Compound & Case & Theory & Remark & Energy relative to the polar Pca21 phase [meV per formula unit] \\
\hline
antipolar o-HfO$_{2}$ (Pbca) containing 6.25% Gd and 3.12% Si on a cation basis plus compensating V_O on 1.56% of the O sublattice & stress-free, one quasi-random Hf29Gd2SiO63 cell & HSE06 on r2SCAN+rVV10 geometries & not checked against measurements & -4.1 \\
P21/c monoclinic phase of HfO$_{2}$ with In dopants on 3.12% of cation sites and Ta co-dopants on 3.12% & stress-free, one quasi-random Hf30InTaO64 cell & PBEsol & not checked against measurements & -57.6 \\